a free-standing ZrO2 slab (parent phase: tetragonal P42/nmc, orientation: (110), cation layers: 6) (indexed on a 3.6 × 3.6 × 5.2 Å cell, with 1 × (O added as a peroxide) on each face per 26 Å² cell) was studied in r²SCAN+rVV10 (remark: not checked against measurements; it may have no barrier to the lower form; only metastable), where its surface stress σs parallel to the 5.08 Å side of the cell (+ tensile, − compressive) equals 3.82 N/m, its tension-positive surface stress at right angles to the cell's 5.08 Å side equals 5.91 N/m and its surface shear stress magnitude along the 5.08 Å cell vector equals 0.02 N/m.